formula	symmetry	method	volume [Å3/atom]
monoclinic PdAgPt4Si2	Cm, monoclinic	PET-OMAD-S (machine-learned potential)	14.8